Task: estimate the HSE06 result for Zn₃Mn₂Ta₆O₂₀ [P1].
Answer: calculated energy gap 3.02 eV

Task: estimate the r2SCAN+rVV10 result for LaSn₂Bi [P4/mmm].
Answer: formation enthalpy -0.59 eV per atom

Task: estimate the r2SCAN+U+rVV10 shifted to the HSE06 gap result for VBrCl [P3m1].
Answer: threshold energy for direct absorption of 1 per micrometer 4.28 eV, calculated absorption edge offset above Eg 0.07 eV, threshold energy for direct absorption of 10 per micrometer 5.42 eV, direct contribution to the absorption coefficient at 589 nm 0.00 per μm and photovoltaic efficiency limit of a 0.5 μm film from direct optical transitions 0.0 %

Task: estimate the r2SCAN result for LaMg2Cu9 [P63/mmc].
Answer: ε2^inter(3 eV) 9.4 and ε2^inter(5 eV) 5.9

Task: estimate the r2SCAN+U result for Sr₂NiRhO₅ [Cc].
Answer: splitting between the top valence band and the next same-spin band 0.07 eV

Task: estimate the r2SCAN result for AgCu₂MnS₄ [I4̄2m].
Answer: mean Bader basin volume V_Bader of Ag 20.2 Å^3, mean Bader basin volume V_Bader of Cu 13.0 Å^3, mean Bader basin volume V_Bader of Mn 11.7 Å^3 and mean Bader basin volume V_Bader of S 23.4 Å^3

Q: What does r2SCAN+U give for Fe₆OF₁₁ [Cm]?
A: The μ0M is 0.054 T.

Q: What does r2SCAN give for Cu2AgZn2Ga2 [C2/m]?
A: The spectral extent of optical hyperbolicity is 0.00 eV and the average interband dielectric loss factor ε″ over the 800–2500 nm band is 53.

Q: What does r2SCAN give for Pd₉Bi₂Sb [P4/mmm]?
A: The reflectivity (450 nm) is 63 %, the reflectivity (550 nm) is 65 %, the reflectivity (633 nm) is 66 % and the reflectivity (650 nm) is 66 %.

Task: estimate the r2SCAN result for 193Ir Mössbauer spectroscopy of Sr₂MnIrO₆ [I4/m].
Answer: iridium isomer shift referenced to metallic iridium -0.19 mm/s

Task: estimate the r2SCAN result for VCrCo [P4/nmm].
Answer: Bader partial charge averaged over V sites 0.75 e, Bader partial charge averaged over Cr sites -0.17 e and Bader partial charge averaged over Co sites -0.58 e

Task: estimate the r2SCAN+rVV10 result for Tl₅Te₂Br [I4/mcm].
Answer: dE_g/dP -161 meV/GPa, calculated hydrostatic deformation potential of the gap (dE_g/dlnV) 4.08 eV, calculated V(∂Eg^dir/∂V) 4.08 eV and modulus of hydrostatic compression 25.3 GPa

Q: What does r2SCAN give for BaCaN4 [C2]?
A: The second-order elastic constant C11 is 99.6 GPa, the second-order elastic constant C12 is 35.3 GPa, the second-order elastic constant C13 is 43.3 GPa, the second-order elastic constant C22 is 72.1 GPa, the second-order elastic constant C23 is 43.7 GPa and the second-order elastic constant C33 is 97.7 GPa.

Task: estimate the r2SCAN shifted to the HSE06 gap result for Np₂PuS₆ [Immm].
Answer: long-wavelength refractive index 3.03, electronic dielectric constant 9.17, n(589 nm) 3.54, birefringence in the long-wavelength limit 0.023, optical anisotropy Δn (589 nm) 0.308 and threshold energy for direct absorption of 1 per micrometer 1.41 eV

Q: What does HSE06 give for K₂PbUSe₄ [P2/m]?
A: The calculated energy gap is 2.06 eV.

Task: estimate the r2SCAN+U result for BaCrSbO₆ [P312].
Answer: dE_g/dP 5.4 meV/GPa, calculated hydrostatic deformation potential of the gap (dE_g/dlnV) -0.46 eV, calculated V(∂Eg^dir/∂V) -0.61 eV, slope of ln(magnetic moment) vs. ln(volume) 0.50 and modulus of hydrostatic compression 85.1 GPa